Simulation summary

- bilayer of H-MoSTe (Te-Mo-S from the bottom) on H-MoSTe (S-Mo-Te from the bottom) with its upper layer shifted 1/6 of the cell's long diagonal from AbA AcA stacking, sites lettered from the bottom, anions in capitals, AbA BaB is at 1/3: r2SCAN+rVV10 (remark: not checked against measurements) energy relative to AbA BaB stacking 50.27 meV per unit cell, interlayer spacing between the facing atomic planes 4.002 Å
- bilayer of H-WSeTe (Se-W-Te from the bottom) on H-WSeTe (Te-W-Se from the bottom) midway between AbA BaB and AbA CbC stacking, bottom-up stacking notation, uppercase anions: optB86b-vdW (remark: not checked against measurements; sensitive to the choice of valence shells) energy relative to AbA BaB stacking 22.10 meV per unit cell, interlayer spacing between the facing atomic planes 3.266 Å
- bilayer of H-MoSeTe (Se-Mo-Te from the bottom) midway between AbA BaB and AbA CbC stacking, bottom-up stacking notation, uppercase anions: r2SCAN+rVV10 (remark: not checked against measurements) energy relative to AbA BaB stacking 27.23 meV per unit cell, interlayer spacing between the facing atomic planes 3.538 Å, electrostatic potential step (vacuum above minus below) 1425.4 mV
- bilayer of H-WSTe (S-W-Te from the bottom) midway between AbA BaB and AbA CbC stacking, bottom-up stacking notation, uppercase anions: HSE06-D3(BJ) on r2SCAN+rVV10 geometries (remark: not checked against measurements; sensitive to the layer spacing, which this method didn't relax) energy relative to AbA BaB stacking 46.76 meV per unit cell